Simulation summary

Compound; Symmetry; Method; Result
FeZn₆; Fm3̄m, No. 225; PBEsol; "elastic modulus C44 75.13 GPa; MAE (positive for easy axis) 0.000 meV per atom; MAE per unit volume (positive for easy-axis anisotropy) 0.000 MJ/m³; orbital moment m_orb of the most strongly magnetic element 0.032 Bohr magnetons; Poisson's ratio (Voigt–Reuss–Hill average) 0.292; aggregate compressional wave velocity VP 4.868 km/s"
Mg2TiS4; P-3m1; PBEsol; incompressibility 55 GPa